First-principles data

r²SCAN predicts that an O atom (bonded to 4 Zn; 2.64 Å from the defect) at an O vacancy holding one H (charge -1; as H on metal; the missing O was bonded to 2 Ga and 1 Zn; nearest metals Ga at 1.4 Å, Ga at 1.6 Å, Zn at 1.7 Å, Zn at 3.2 Å and Zn at 3.3 Å) in amorphous GaZnO_x (Ga/Zn = 1/5) (remark: such values missed their lab check; a learned potential made the glass; it may ionize in a larger cell; metals trap two of the electrons, and in HSE06 such forms are almost never as stable as charge +1) has a ¹⁷O NMR quadrupolar coupling parameter C_Q of 2.04 MHz and an asymmetry parameter η of the electric field gradient tensor of 0.70.
r²SCAN predicts that H_i in elemental tantalum (Ta) (space group P42/mnm) (alternative low-energy site, H coordinated by 4 Ta, 1.93 Å from the nearest ideal Ta position) (remark: not checked against measurements) has an energy above the r2SCAN ground-state configuration (H coordinated by 4 Ta, ZPE not included) of 0.06 eV.
PBE0-D3(BJ) on r2SCAN+rVV10 geometries predicts that the reaction Hf-O + HF → Hf-F + H-O of one molecule with one Hf-O bond in amorphous La2Hf2O7 network (at one typical bond) (remark: the same calculation in r2SCAN+rVV10 missed its lab check on reaction energies; a learned potential made the glass; the search is unsure in glasses with a metal; the attacked bond doesn't fully break) has an energy of reaction from the separated gas molecule and glass, negative when energetically favored of -0.05 eV.
DD-r2SCAN gives a nearest-neighbor Si_N–B_Si pair in β-trisilicon tetranitride (space group P63/m) (at the N site with 3 Si neighbors (average distance 1.73 Å), spin moment 1 μB in the -1 charge state and 0 μB in the -2 charge state, with the -2 charge state in a metastable structure) (remark: one charge is never the lowest (negative U); the same atoms are lower as another defect) a (−/2−) thermodynamic transition level above the valence band edge of 5.69 eV and a (−/2−) thermodynamic transition level below the conduction band edge of 1.26 eV.
optB88-vdW//rev-vdW-DF2 predicts that the reaction NiCp2* → Ni(cyclo[CCHCHCHCH])(Cp)* + H* on Ni/Si-terminated NiSi(111) precovered with 2.6 N(CH3)2 per nm² (1.54 nm² of surface per periodic cell) (remark: the same calculation in rev-vdW-DF2 missed its lab check on clean surfaces' barriers; any barrier to entering the layer is left out) has a transition-state level on the energy profile, with the gas-phase reactant as zero of -0.56 eV.
r2SCAN+rVV10 gives the band of the symmetric Ir-O stretch of OH bonded to two Ir (one mode per cell) at the reacting site before the step OH* → O* + H* (earlier: OH is adsorbed alone) on uncovered (111) face of iridium (cell covering 1.0 square nanometres) (remark: such values missed their lab check in r2SCAN+rVV10) a harmonic vibrational frequency of 439 1/cm and a harmonic frequency of the deuterated isotopologue (D replacing H) of 429 1/cm.
r²SCAN gives a monolayer of Al2SeTe2 adopting the α-In2Se3 structure, layer sequence Te–Al–Te–Al–Se from top to bottom (the polar form is the one with its fourfold metal below, in a form with sixfold metals and the middle anion off-centre, on its own relaxed lattice) (remark: not checked against measurements) an energy relative to the polar phase of 114.04 meV per 5-atom cell.
r2SCAN on r2SCAN+rVV10 geometries predicts that a Ru atom (in a molecule with no bond to the surface; bonded to 10 C) of intact adsorbed (2,4-dimethylpentadienyl)(ethylcyclopentadienyl)ruthenium on hydroxylated α-Al2O3(0001), with 15.3 bridging OH per nm² (coverage 0.73 per nm²) has a ground-state partial charge on Ru from Bader analysis of 0.63 e, a Bader charge on Ru in the core-hole state, including the charge of the hole of 0.37 e and a number of electrons gained by the adsorbate on core-hole formation from Bader analysis, which overestimates the charge transfer of 0.06.
rev-vdW-DF2 predicts that the reaction NiCp(NO)* → Ni(cyclo[CCHCHCHCH])(NO)* + H* on Si-terminated NiSi2(111) precovered with 7.8 H per nm² (1.15 nm² of surface per periodic cell) (remark: this method missed its lab check on clean surfaces' barriers; the layer rearranges into a higher form than its reference, and a lower one may exist; the surface itself rearranges) has a forward barrier Ea,fwd, referenced to the adsorbed reactant of 1.50 eV.
RPBE predicts that zirconium(IV) oxide (ZrO2) (space group P21/c) (shear along [001] on (110) with the remaining stresses relaxed, baddeleyite cell with a < b < c and β = 99°) (remark: not checked against measurements) has a shear strain (engineering) at peak stress of 11 %.
PBEsol on r2SCAN geometries predicts that Si on Hf's site in HfC (space group Fm-3m) (remark: not checked against measurements) has a solution energy of Si relative to bulk Si and bulk Hf of 5.40 eV.
r2SCAN+rVV10 gives the band of the symmetric Rh-C stretch of C bonded to O and three Rh (mixed with the motion of the slab's own bonds; one mode per cell) at the reacting site after the step Ni(CO)4 → Ni(CO)3* + CO* on uncovered (111) face of rhodium (cell covering 1.0 square nanometres) (remark: such values missed their lab check in r2SCAN+rVV10; the product may have lower forms) a harmonic vibrational frequency of 387 1/cm.
LAK on r2SCAN geometries gives the 72 Ga atoms in amorphous Ga2O3 (defect-free, quenched sample 5) (remark: such values missed their lab check; a learned potential made the glass) a mean abs(C_Q) of Ga-71 over all sites of 16.9 MHz, a site-averaged magnitude of the ⁷¹Ga NMR quadrupolar coupling C_Q (39 sites with 4 O in the first coordination shell) of 18.5 MHz, a site-averaged magnitude of the ⁷¹Ga NMR quadrupolar coupling C_Q (28 sites with 5 O in the first coordination shell) of 15.4 MHz and a site-averaged magnitude of the ⁷¹Ga NMR quadrupolar coupling C_Q (5 sites with 6 O in the first coordination shell) of 12.3 MHz.
LAK on r2SCAN geometries predicts that an O atom (bonded to 2 In and 1 Zn at 1.88 to 2.10 Å) in amorphous 4:1:1 indium-gallium-zinc oxide (quenched sample no. 5, free of defects) (remark: such values missed their lab check; a learned potential made the glass) has a ¹⁷O NMR quadrupolar coupling parameter C_Q of 5.67 MHz.
DD-r2SCAN predicts that P on Ge's site next to P on Ge's site in diamond-cubic Ge (space group Fd-3m) (net spin 1 μB at charge +1 and 0 μB at charge 0) (remark: the pair isn't bound at some charges) has a (+/0) thermodynamic transition level above the valence band edge of 0.34 eV and a (+/0) thermodynamic transition level below the conduction band edge of 0.37 eV.
r2SCAN+rVV10 predicts that the reaction O-H* + SiH3(NiPr2) → O-SiH3* + HNiPr2 (first ligand exchange) on α-quartz SiO2(10-10) (7.6 vicinal silanols nm⁻²) (cell cross-section 1.31 nm² parallel to the surface) has a formed Si-O bond length in the final state (FS) of 1.67 angstrom.
HSE06-D3(BJ)//r2SCAN+rVV10 predicts that the etch step NF3(g) → F (on 1 In) + NF2 (on 1 As) (NF3 breaking its N-F bond) on clean In0.5Ga0.5As(110) surface (computational cell spanning 1.46 nm² in the surface plane) (remark: its k-points omit Γ, so the gap may be too wide; the alloy is an ordered stand-in) has a computed gap between the highest occupied and lowest unoccupied levels of the thin slab before reaction, including surface states of 1.97 eV, a HOMO level of the slab before the etch step (E_vac = 0) of -5.54 eV, a lowest unoccupied level of the slab relative to the vacuum level before reaction of -3.56 eV, a computed HOMO–LUMO gap of the thin slab at the transition state, including surface states of 1.41 eV and a computed E_gap (thin slab, incl. surface states, products adsorbed) of 1.97 eV.
r2SCAN+rVV10 predicts that a 3-atom Sb cluster on TiN(111), with a full layer of O in the places of the next N (lowest form found, unreacted with the surface) (remark: this method missed its lab check; an idealized termination) has an average adatom–adatom binding energy per atom of the cluster, isolated-adatom reference (positive = attractive) of 1.58 eV, a detachment energy of one atom to an isolated adatom of 2.65 eV and a cluster binding energy per atom with respect to atoms in vacuum (> 0 if bound) of 2.22 eV.
r²SCAN predicts that an In atom (with a share of the trapped electrons; neighbours O at 2.15, 2.18, 2.23 and 2.27 Å; nearest metal In at 2.77 Å; 3.96 Å from the defect) at interstitial H (charge -1; as a hydroxyl; nearest metals Ga at 2.4 Å, In at 2.5 Å, In at 2.6 Å, Ga at 2.6 Å and Ga at 2.8 Å) in amorphous In-Ga oxide (In:Ga = 1:1) (remark: not checked against measurements; a learned potential made the glass; it may ionize in a larger cell; metals trap two of the electrons, and in HSE06 such forms are almost never as stable as charge +1; includes a lasting rearrangement of the glass; without the cell's charged background, about 0.2 eV higher per unit of positive charge; with the core hole its sign may differ) has an In 1s binding energy shift without final-state effects, relative to the In average in the defect-free film of 0.12 eV and a defect-induced initial-state shift in the In 1s binding energy of the same atom of 0.11 eV.
rev-vdW-DF2 predicts that Ru_6/m-WO3(001) (clean surface) (best structure from the search, no reaction with the substrate) (remark: the same calculation in r2SCAN+rVV10 missed its lab check) has an average adatom–adatom binding energy per atom of the cluster, isolated-adatom reference (positive = attractive) of 1.56 eV, a formation energy per atom with respect to bulk metal of 2.00 eV, a cluster binding energy per atom with respect to atoms in vacuum (> 0 if bound) of 5.16 eV, a fragmentation energy into adsorbed clusters of 4 and 2 atoms of 2.71 eV and a fragmentation energy into adsorbed clusters of 3 and 3 atoms of 4.85 eV.
HSE06 on r2SCAN geometries gives an H atom (neighbours Ga at 1.63 Å (which has 4 O), Ga at 2.08 Å (4 O); nearest O at 2.34 and 2.38 Å) at an O vacancy holding one H (charge -1; as H on metal; the missing O was bonded to 2 Ga and 2 Zn; nearest metals Zn at 1.6 Å, Ga at 1.8 Å, Ga at 2.1 Å, Zn at 2.2 Å and Ga at 3.2 Å) in amorphous GaZnO_x (Ga/Zn = 5/1) (remark: such values missed their lab check, which had only other elements; a learned potential made the glass; metals trap two of the electrons) a C_Q(²H) of 0.054 MHz and an asymmetry parameter η of the electric field gradient tensor of 0.42.
PW6B95-D3(BJ)//ωB97X-D3(BJ) predicts that the gas-phase formation of Ta(HCOO)(CH3)3Cl and HCl from Ta(CH3)3Cl2 and HCOOH by protonolysis (remark: the same calculation in ωB97M-V missed its lab check on activation energies; the saddle lies below the separated products) has a 298 K activation enthalpy for the singlet channel measured from the separated-reactant asymptote of 2.1 kJ mol⁻¹.
rev-vdW-DF2 predicts that vanadium on W's site in free-standing monolayer WSi2N4 has a stable charge state at midgap Fermi level of -1 e.
RPBE//rev-vdW-DF2 gives the reaction Hf(CH3O)(MeCp)2(CH3)(NH)* + H* → Hf(CH3O)(MeCp)2(NH)* + CH4* on Hf/N-terminated HfN(100) (remark: a much lower path may exist) an activation barrier with respect to the separately adsorbed reactants of 2.51 eV.
RPBE predicts that a Si dangling bond back-bonded to three Si atoms near the HfSiO4/Si(001) interface (0.5 Å into the Si from interface 2, the lower (001) face of Si against HfSiO4, total charge 0, reaction: Si-H + H′2 → Si-H′ + HH′) (remark: one path at one site in one model; the same calculation in HSE06 missed its lab check) has an energy of the reaction's starting structure, taking the isolated uncharged passivated site plus H2 in vacuum as zero of 0.48 eV, a transition-state energy relative to the isolated neutral passivated site and gas-phase H2 of 2.77 eV and an EFS relative to isolated neutral passivated site + H2(g) of 0.42 eV.
HSE predicts that interstitial hydrogen near the interface between Al2O3 and Ge(001) (0.5 Å into the amorphous Al2O3 from interface 2, the lower (001) face of Ge against Al2O3, bonded to 1 O at charge +1, bonded to 1 O at charge -1) (remark: one site in one model) has a net spin moment, q = +1 of 0.00 μ_B, a d_min of the H atom (bond to O, q = +1) of 0.973 angstrom and an atomic charge of H in the intrinsic atomic orbital basis, charge state +1 of 0.39 e.
GGA-PBEsol predicts that a CuInP2S6-type AgScP2S6 monolayer (with no polar displacement, on the polar form's lattice) (remark: not checked against measurements; it has no polar well) has a total energy referenced to the polar configuration of 0.0 meV per 10-atom cell.
PBEsol on HSE06 geometries gives a nearest-neighbor V_O–Si_Hf pair in hafnium(IV) oxide (HfO2) (space group Pca21) (charge -1, spin 1/2, on the O site with 3 Hf at a mean 2.10 Å, about C1 symmetry, nucleus: Hf with 7 O at 2.07 to 2.26 Å, 3.15 Å from the atom with the most spin) (remark: the electron may be partly the host's own) an integrated spin magnetization in the atom's Voronoi volume of 0.059 electrons.
HSE predicts that an O vacancy with 2 N in place of 2 O beside it near the interface of Al2O3 on Si(001) (depth 0.2 Å into a-Al2O3 above interface 1, the upper Si(001) face) (remark: one site in one model; its rebonding leaves an atom further out short of a bond; this method missed its lab check) has an isotropic 29Si hyperfine parameter at the most spin-polarized atom in charge state -1 of -265.0 MHz.
G0W0@ωB97X-D3(BJ)//ωB97X-D3(BJ) predicts that gaseous PbBr (name: lead monobromide) (remark: not checked against measurements) has a vertical ionization energy from occupied level 1 (counted from the HOMO, degenerate levels as one) of 6.9 eV, a vertical ionization energy from occupied level 2 (counted from the HOMO, degenerate levels as one) of 10.3 eV, a vertical ionization energy from occupied level 3 (counted from the HOMO, degenerate levels as one) of 10.4 eV, a vertical ionization energy from occupied level 4 (counted from the HOMO, degenerate levels as one) of 10.6 eV, a vertical ionization energy from occupied level 5 (counted from the HOMO, degenerate levels as one) of 15.5 eV and a vertical ionization energy from occupied level 6 (counted from the HOMO, degenerate levels as one) of 16.3 eV.
PBEsol on HSE06 geometries predicts that a vanadium dopant on a Sn site in rutile tin(IV) oxide (charge 0, spin 1/2, about D2h symmetry, nucleus: O with 3 Sn at 2.05 to 2.06 Å, 3.63 Å from the atom with the most spin, mean of 4 alike) has a ¹⁷O hyperfine coupling (Axx + Ayy + Azz)/3 of -0.78 MHz, an axial component of the ¹⁷O hyperfine tensor, (A∥ − A_iso)/2 of -0.12 MHz, a ¹⁷O quadrupolar coupling constant CQ of 6.62 MHz and an integrated spin magnetization in the atom's Voronoi volume of 0.000 electrons.
r2SCAN+rVV10 gives SiH3(NMe2) adsorbed on bare 4H-SiC(11-20) (molecular adsorbate, areal density 0.93 nm⁻²) (remark: at best metastable, as a reacted form is lower in r2SCAN+rVV10) a surface deformation energy of 0.33 eV, an adsorbate preparation energy of 0.48 eV, an interaction energy of the deformed adsorbate and surface of -2.57 eV and a non-local van der Waals contribution to the adsorption energy of -0.45 eV.